H-decorated O vacancy close to the interface of Al2O3 on Ge(001), 0.4 Å from the upper (001) face of Ge, interface 1, into amorphous Al2O3 | TASK (remark: one site in one model; shallow levels aren't counted; includes a wider rearrangement of the stack; its rebonding leaves an atom further out short of a bond) | stable charge state q for EF = EV (Ge) 1 e | stable charge q with the Fermi energy at the bottom of the Ge conduction band -1 e